DFT results

We ran SevenNet-l3i5 (machine-learned potential) on cubic strontium chloride (starting from the CaF2 prototype) (remark: doubtful) and found that its energy relative to the Pnnm phase is -17.09 meV/atom.
When orthorhombic InS (indium monosulfide) [Pnma, orthorhombic] is calculated with GGA-PBE (remark: doubtful: it includes the strain energy of another functional's geometry), the energy relative to the Pnnm phase is 98.33 meV/atom.
We ran PET-OMat-S (machine-learned potential) on monoclinic CoSb2 [P21/c] and found that its energy relative to the Pnnm phase is -12.68 meV/atom.